Simulation summary

GGA-PBE run on GeSi3O8 (Cmmm), -1.5% biaxial strain in the (010) plane finished: maximum distance from Ge to its first-shell neighbors = 1.931 Å, lattice strain Δd/d_0 of the (010) planes = 0.435 %